Within r2SCAN+rVV10, a shorted capacitor of polar (Pca21) Hf0.5Zr0.5O2 (001) between HfN(001) electrodes (8 cation planes thick, ordered alloy, rock-salt HfN strained to fit the film, abrupt single-domain model, polarization counted from cubic fluorite, at the interface that the polarization points away from) (remark: not checked against measurements; the film became distorted at an interface; the film reconstructed here) is found to have an O(film)–Hf(electrode) contacts per unit interface area of 9.5 per nm², a shortest O(film)–Hf(electrode) distance of 2.10 Å, an average length of interfacial contacts between O atoms of the film and Hf atoms of the electrode of 2.11 Å, a Zr(film)–N(electrode) contacts per unit interface area of 1.9 per nm², a shortest Zr(film)–N(electrode) distance of 2.33 Å and an average length of interfacial contacts between Zr atoms of the film and N atoms of the electrode of 2.33 Å.